crystal, symmetry, system, theory, remark, N(E) within ~0.2 eV of EF [states/eV per atom]
InAgTe2, P-421m, on the lattice of YAgTe2, DFT-PBE, doubtful, 0.346